lithium manganese(III) oxide (Fddd), Pb at the Li position, 1 in 8 | PBEsol | net spin magnetisation per cell 1 μ_B
K4CdBr6 (R-3c), neutral Br vacancy, 44-atom cell | r2SCAN | net spin magnetisation per cell 1 μ_B | maximum local spin moment 0.322 μ_B
Ba2LuSbO6 (Fm-3m), neutral Sb vacancy, 40-atom cell | PBEsol+D3(BJ) | net spin magnetisation per cell 0.940 μ_B | maximum local spin moment 0.111 μ_B
3R-YCuO2, Ta at the Y position, 1 in 7 | PBEsol+U (remark: doubtful: the moment doesn't fit the electron count, so bands are partly filled on this k-mesh) | net spin magnetisation per cell 1.075 μ_B | maximum local spin moment 0.673 μ_B
Rh2O3(II)-type alumina, Pd at the Al position, 1 in 16 | r2SCAN+D3(BJ) | net spin magnetisation per cell 1 μ_B | maximum local spin moment 0.581 μ_B
Rb2PbTe2 (Ibam), neutral Pb vacancy, 30-atom cell | LDA (remark: doubtful: the moment doesn't fit the electron count, so bands are partly filled on this k-mesh) | net spin magnetisation per cell 1.864 μ_B | maximum local spin moment 0.216 μ_B
Cr4CoGaS8 (F-43m), P at the S position (next to 1 Co and 3 Cr), 1 in 32 | r2SCAN | net spin magnetisation per cell 57 μ_B | maximum local spin moment 2.949 μ_B
In6AlPAs6 (Imm2), Si at the As position (site 3 of 3), 1 in 12 | r2SCAN (remark: doubtful) | net spin magnetisation per cell 0.408 μ_B | maximum local spin moment 0.065 μ_B
Rb2Sb2Al2O7 (P-3m1), H at the O position (5-fold site), 1 in 14 | LAK | net spin magnetisation per cell 1 μ_B | maximum local spin moment 0.296 μ_B
K2AgCoH6 (P-3m1), neutral K vacancy, 30-atom cell | AM05 | net spin magnetisation per cell 1 μ_B | maximum local spin moment 0.258 μ_B
L10 VIr (P4/mmm), Ni substituting for V, 1 in 16 | PBEsol (remark: doubtful) | net spin magnetisation per cell 1.845 μ_B
Cd3In2GeO8 (Cm), neutral Cd-on-In antisite defect (6-fold site), 28-atom cell | PBEsol (remark: doubtful) | net spin magnetisation per cell 0.999 μ_B
NiC2N2S2 (C2/m), Fe substituting for Ni, 1 in 4 | LDA (remark: doubtful: the moment doesn't fit the electron count, so bands are partly filled on this k-mesh) | net spin magnetisation per cell 5.774 μ_B | maximum local spin moment 1.178 μ_B
beta-silicon nitride, Cd at the Si position, 1 in 18 | PBEsol (remark: doubtful: the moment doesn't fit the electron count, so bands are partly filled on this k-mesh) | net spin magnetisation per cell 1.553 μ_B | maximum local spin moment 0.316 μ_B
Rb2FeI4 (P2_1), Br at the I position (site 1 of 4), 1 in 16 | r2SCAN | net spin magnetisation per cell 16 μ_B | maximum local spin moment 3.512 μ_B
TaMnPt2 (P4/mmm), Nb substituting for Ta, 1 in 8 | r2SCAN | net spin magnetisation per cell 15.76 μ_B | maximum local spin moment 3.186 μ_B
beta-ytterbium borate, neutral B vacancy, 40-atom cell | PBEsol (remark: 4f levels left out; 4f moments left out) | net spin magnetisation per cell 2.999 μ_B | maximum local spin moment 0.544 μ_B
SrLa2S2F4 (I4/mmm), Bi at the S position, 1 in 8 | PBEsol | net spin magnetisation per cell 1 μ_B | maximum local spin moment 0.365 μ_B
LaNiO6At (P312), neutral H interstitial, 27-atom cell | r2SCAN+rVV10 | net spin magnetisation per cell 1 μ_B | maximum local spin moment 0.617 μ_B
MgV2O4 (I4_1/amd), Na at the Mg position, 1 in 4 | HSE12 (remark: not the ground state) | net spin magnetisation per cell 15 μ_B | maximum local spin moment 1.648 μ_B
gallium(III) sulfide (I4_1md), Ge at the Ga position, 1 in 16 | r2SCAN+rVV10 | net spin magnetisation per cell 1 μ_B | maximum local spin moment 0.206 μ_B
Fe4CoNi3 (I4/mmm) | PBEsol | net spin magnetisation per cell 53.11 μ_B | maximum local spin moment 2.528 μ_B
Pd7Ni (Fm-3m), neutral Pd vacancy (next to 12 Pd), 32-atom cell | PBEsol (remark: doubtful) | net spin magnetisation per cell 9.839 μ_B
Be2SSe (I-42d), Sb substituting for S, 1 in 8 | LDA (remark: doubtful) | net spin magnetisation per cell 0.333 μ_B | maximum local spin moment 0.079 μ_B
Bi2Se3O10 (C2/c), Br at the Se position (4-fold site), 1 in 6 | r2SCAN+rVV10 | net spin magnetisation per cell 1 μ_B | maximum local spin moment 0.086 μ_B
hexagonal YGaO3 (P6_3cm), Hg at the Ga position, 1 in 6 | r2SCAN+rVV10 | net spin magnetisation per cell 1 μ_B | maximum local spin moment 0.193 μ_B
hexagonal LiO (P63/mmc), Cu substituting for Li (site 2 of 2), 25% Cu | PBEsol+U+D3(BJ) | net spin magnetisation per cell 1.992 μ_B | maximum local spin moment 0.672 μ_B
Y3TaO7 (P-1), P at the O position (site 1 of 7), 1 in 28 | r2SCAN+D3(BJ)-ATM | net spin magnetisation per cell 1 μ_B | maximum local spin moment 0.490 μ_B
zinc-blende lithium chloride, Zn at the Li position, 1 in 27 | PBEsol | net spin magnetisation per cell 1 μ_B | maximum local spin moment 0.369 μ_B
BaSbAsO6 (P312), neutral H interstitial, 27-atom cell | r2SCAN | net spin magnetisation per cell 1 μ_B | maximum local spin moment 0.200 μ_B
gamma-nickel orthosilicate, Hf at the Ni position, 1 in 8 | HLE17 | net spin magnetisation per cell 12 μ_B | maximum local spin moment 1.570 μ_B
Al3GaN4 (P3m1), neutral N vacancy (site 4 of 4), 32-atom cell | r2SCAN (remark: doubtful) | net spin magnetisation per cell 0.188 μ_B | maximum local spin moment 0.013 μ_B